PBE+D3(BJ) run on trigonal TiSnS2Se2 [P3m1], point defect Sn_{Ti}^0, 24-atom cell, from the pure elements finished: E_form = 2.8 eV
MACE-MPA-0+D3(BJ) (machine-learned potential) run on rhombohedral lithium silver tantalum oxide LiAgTa2O6 [R3], point defect Vac_{Ta}^0 (site 2 of 2), 40-atom cell, from the pure elements finished: E_form = 13.3 eV
r2SCAN run on triclinic hafnium zirconium titanium nitride HfZrTi4N6 [P-1], point defect Vac_{N}^0 (next to 6 Ti), 24-atom cell, from the pure elements finished: E_form = 3.1 eV
PBE run on trigonal Hg2Zn2S3Se [P3m1], point defect Se_{Hg}^0 (next to 3 S and 1 Se), 32-atom cell, from the pure elements (remark: doubtful: it includes the strain energy of another functional's geometry) finished: E_form = 2.1 eV
PBEsol run on monoclinic cadmium magnesium oxide CdMg3O4 [Pm], point defect Vac_{O}^0 (site 3 of 4), 32-atom cell, from the pure elements finished: E_form = 4.5 eV
PBEsol run on rhombohedral SnSi4C5 [R3m], point defect C_{Si}^0 (site 3 of 4), 40-atom cell, from the pure elements finished: E_form = 4.5 eV
r2SCAN run on monoclinic AuSn4 intermetallic [C2/c], point defect Sn_{i}^0, 30-atom cell, Au-rich finished: E_form = 1.7 eV
LDA run on monoclinic GeSi6 [Cm], point defect Si_{Ge}^0 (site 2 of 2), 42-atom cell, Si-rich (remark: doubtful: it includes the strain energy of another functional's geometry) finished: E_form = 0.0 eV